We ran RPBE//rev-vdW-DF2 on the reaction Ru(acac)2(CO)2* → Ru(CH3C(O)CHC(CH2)O)(acac)(CO)2* + H* on Ru(10-15) precovered with 8.9 H per nm² (1.69 nm² cell, acac: acetylacetonate) (remark: the reactant is unbound in this method, so this means little) and found that its activation barrier relative to the adsorbed reactant is 1.45 eV. When RhCl(PF3)2* dissociation to Rh(PF3)2* + Cl* on Cl/Rh(211) with an initial coverage of 5.6 Cl atoms/nm² (1.78 nm² cell) is calculated with r2SCAN+rVV10//rev-vdW-DF2 (remark: the same calculation in rev-vdW-DF2 missed its lab check on clean surfaces' barriers; a bond is so stretched that an adsorbate may be little more than its pieces; an adsorbed state may be short-lived; it may split as it lands; the saddle has no imaginary mode on a rigid slab; the slab's lower magnetic state isn't used), the activation barrier relative to the adsorbed reactant is 0.35 eV. When the reaction Si3H8* → SiH3SiHSiH3* + H* on Si-terminated NiSi2(111) precovered with 15.6 Si per nm² (1.15 nm² cell) is calculated with RPBE//rev-vdW-DF2 (remark: the reactant is unbound in this method, so this means little), the activation barrier relative to the adsorbed reactant is 0.76 eV. When decomposition of adsorbed Ir(CH2CHCH2)2(CH2CHCH) to adsorbed Ir(CH2CHCH2)2 and adsorbed CH2CHCH on the Ir(100) surface is calculated with RPBE//rev-vdW-DF2, the activation barrier relative to the adsorbed reactant is 0.27 eV. We ran rev-vdW-DF2 on H transfer to the surface (Si3H8* → SiH3SiHSiH3* + H*) on the Si-terminated (112) slab of tetragonal WSi2 with a preadsorbed Cl layer of 8.0 atoms nm⁻² (1.24 nm² cell) (remark: this method missed its lab check on clean surfaces' barriers; the surface itself rearranges; the layer rearranges into a lower form than its reference; the layer has a lower arrangement that the search missed; counts from the reactant's rearranged layer; the top may be too high, as its layer is in a higher form than the reactant's; may include a further rebuilding of the surface) and found that its activation barrier relative to the adsorbed reactant is 1.57 eV. When the elementary step CH2CC* + * → CHCC* + H* on NiAl(100) with Al termination is calculated with r2SCAN+rVV10//rev-vdW-DF2 (remark: the same calculation in rev-vdW-DF2 missed its lab check), the activation barrier relative to the adsorbed reactant is 1.57 eV. We ran r2SCAN+rVV10//rev-vdW-DF2 on the reaction Ni(dmap)2* → Ni(dmap)* + dmap* on Ni/Si-terminated NiSi(111) precovered with 2.6 H per nm² (1.54 nm² cell, dmap: 1-dimethylamino-2-propoxide) (remark: the same calculation in rev-vdW-DF2 missed its lab check on clean surfaces' barriers) and found that its activation barrier relative to the adsorbed reactant is 0.49 eV and its Ea,app (from the gas-phase reactant) is -3.79 eV. When the reaction SiH3Cl* → SiH2Cl* + H* on Ru/Si-terminated CsCl-type RuSi(110) precovered with 3.1 PF3 per nm² (0.97 nm² cell) is calculated with rev-vdW-DF2 (remark: this method missed its lab check on clean surfaces' barriers; it may split as it lands), the activation barrier relative to the adsorbed reactant is 0.25 eV. We ran r2SCAN+rVV10//rev-vdW-DF2 on CH3C(CH3)NCCHN(a) → CH3C(CH2)NCCHN(a) + H(a) on CoSi2(110)-Co/Si (remark: the same calculation in rev-vdW-DF2 missed its lab check) and found that its activation barrier relative to the adsorbed reactant is 1.03 eV. We ran RPBE//rev-vdW-DF2 on the reaction Pt(CH2CHCH2)2* → Pt(CH2CHCH2)* + CH2CHCH2* on Si-terminated PtSi(011) (axes b < a < c) precovered with 3.8 CH3 per nm² (1.58 nm² cell) (remark: the layer rearranges into a higher form than its reference, and a lower one may exist; only an estimate, as no saddle converged) and found that its activation barrier relative to the adsorbed reactant is 0.32 eV, its Ea,app (from the gas-phase reactant) is 0.03 eV and its difference in gas-referenced transition-state energy between the covered and clean surfaces (covered − clean) is 2.04 eV. We ran r2SCAN+rVV10//rev-vdW-DF2 on the reaction Co(iPr-amd)2* → Co(iPr-amd)* + iPr-amd* on Co/Si-terminated CoSi(100) precovered with 1.9 N(CH3)2 per nm² (1.56 nm² cell, iPr-amd: N,N'-diisopropylacetamidinate) (remark: the same calculation in rev-vdW-DF2 missed its lab check on clean surfaces' barriers; the energy of spin polarization is rev-vdW-DF2's; close to its periodic image, so may depend on the cell's size; the barrier may be far too high, as the path may not begin at the reactant's lowest pose; the surface itself rearranges; the layer rearranges into a higher form than its reference, and a lower one may exist; only an estimate, as no saddle converged; the slab's lower magnetic state isn't used; may be off by tenths of an eV, from the treatment of spin; may be bound too weakly, as this method favours another spin) and found that its activation barrier relative to the adsorbed reactant is 2.49 eV. We ran optB88-vdW//rev-vdW-DF2 on the reaction Ni(CH2CHCH2)(Cp)* → Ni(CH2CHCH)(Cp)* + H* on Ni-terminated δ-Ni2Si(100) (axes b < a < c) precovered with 13.4 Si per nm² (1.05 nm² cell) (remark: the same calculation in rev-vdW-DF2 missed its lab check on clean surfaces' barriers; the surface itself rearranges) and found that its activation barrier relative to the adsorbed reactant is 1.70 eV and its Ea,app (from the gas-phase reactant) is -0.63 eV.